When a Zn atom (bonded to 4 O at 1.92 to 2.00 Å) in non-crystalline Ga-Zn oxide of metal composition Ga:Zn = 1:5 (defect-free, melt-quenched sample 5) is calculated with LAK on r2SCAN geometries (remark: such values missed their lab check; a learned potential made the glass), the ⁶⁷Zn quadrupolar coupling constant C_Q is -12.3 MHz.
We ran HSE06 on r2SCAN geometries on a Zn atom (bonded to 4 O; 2.05 Å from the defect) at an O vacancy with one H 4.0 Å away (charge -1; as H on metal; the missing O was bonded to 4 Zn; the metals nearest to the vacant site are In at 1.9 Å, Zn at 2.0 Å, Zn at 2.0 Å, Zn at 2.0 Å and In at 3.2 Å) in amorphous In-Zn oxide (In:Zn = 1:5) (remark: such values missed their lab check; a learned potential made the glass; it may ionize in a larger cell; metals trap two of the electrons, and in HSE06 such forms are almost never as stable as charge +1) and found that its ⁶⁷Zn quadrupolar coupling constant C_Q is 17.3 MHz.